DFT results

crystal	symmetry	system	theory	remark	result
SrMg2Ir2	-	(100) surface slab, approximately 11 Å thick, indexed in the ordered unit cell, with Rh on the outermost Ir sites	HISS	-	computed band gap 0.00 eV
Fe3Pt4Ni2	C2/m	-	PBEsol+DMFT	-	largest lasting moment of a d shell in the paramagnet 2.727 μB; largest instantaneous moment of a d shell 2.909 μB
ordered PtS0.5Se1.5	-	neutral vacant Pt site (Va_Pt) (next to 2 S and 4 Se) in a sheet, 24-atom host supercell, chemical potentials taken from the elemental phases	TM	doubtful: it includes the strain energy of another functional's geometry	defect formation energy 3.31 eV
Rb2Ba3Cu2Sb2S10	P-1	Cl substituting for S (next to 1 Sb), 1 in 20	r2SCAN+D4	-	net spin moment of the cell 1 μB; largest spin moment on one atom 0.282 μB
Co2HfSi2	#139	Re on the Si site (Re_Si), sublattice concentration 1/10	SCAN	-	density of states within about 0.4 eV of the Fermi level 0.546 states/eV per atom
Sr4IrAu	#123	-	PBEsol	-	density of states within about 0.2 eV of the Fermi level 0.211 states/eV per atom; shear modulus (Hill average) 13.95 GPa; Young's modulus (Hill average) 37.03 GPa; elastic constant C11 55.30 GPa; elastic constant C12 39.32 GPa; elastic constant C13 13.97 GPa
BaFe2H6	#191	-	HISS	-	largest spin moment on one atom 2.683 μB
Fr2MnCl4	#139	O on the Cl site (O_Cl) (next to 2 Mn), sublattice concentration 1/16	r2SCAN	doubtful: it includes the strain energy of another functional's geometry	substitution energy 0.93 eV
CdZnO2	Cmc21	(110) surface, 9.1 Å film	BEEF-vdW	doubtful: the cells may differ in a second way, such as a distortion that only some of them made, so their differences needn't come from the stated change	ionization potential 5.79 eV
Pt7AlGe2	#139	Sb on the Ge site (Sb_Ge), sublattice concentration 1/6	PBEsol	-	substitution energy 0.58 eV
Ga6N3P2As	#6	B on the Ga site (B_Ga) (site 4 of 6), sublattice concentration 1/12	PET-OMat-S (machine-learned potential)	-	substitution energy 0.53 eV
V7Pt	#229	Al on the Pt site (Al_Pt), sublattice concentration 1/4	r2SCAN	-	lattice constant a 5.979 Å; mean distance from the doped site to its 8 nearest neighbours 2.580 Å; change in volume per atom 0.138 %
GdNbO4	P2/c	-	PBEsol	-	energy of formation -3.26 eV per atom
CuC4NH3I	#2	2D sheet, 2-layer slab	r2SCAN+D3(BJ)	-	cleavage energy 0.26 J/m²
RhPt2Ni2Al5	#123	(110) facet, t_film = 8.3 Å	PBEsol	-	work function 4.85 eV
ordered Sn0.375Ge0.375Si0.25	#6	In on the Sn site (In_Sn) (next to 3 Ge and 1 Sn), sublattice concentration 1/12	SG4	-	density of states within about 0.4 eV of the Fermi level 0.144 states/eV per atom